DFT results

- ZrAu5Al2(210) (P4/mmm, tetragonal): r2SCAN meta-GGA surface energy 1.05 J/m²
- CaAcNi4(10-11) (P63mc, hexagonal), without spin polarization: r2SCAN meta-GGA surface energy 0.92 J/m²
- ThSF2 (P21/m, monoclinic): r2SCAN meta-GGA net magnetic moment 0.00 μB per atom
- Ir3Nb (L12) at Nb richness 0.46: PBE (five facets) mean surface energy 2.76 J/m², share of {100} facets 14.4 %, share of the leading facets 58.6 %, spread of the work function 408 meV
- LaPd2Al3 (P6/mmm, hexagonal): r2SCAN meta-GGA density 6.44 g/cm³, energy above competing phases -41 meV/atom, cohesive energy 4.70 eV/atom, states at Fermi level 0.42 per eV per atom
- AgScSe2(10-12) (P-3m1, trigonal): r²SCAN+rVV10 surface energy 0.54 J/m²
- AlGeS (R-3m, rhombohedral): r²SCAN+D4 volume 22.2 Å³ per atom
- K2Pd7Sb2 (P321): r²SCAN+rVV10 formation energy -0.29 eV per atom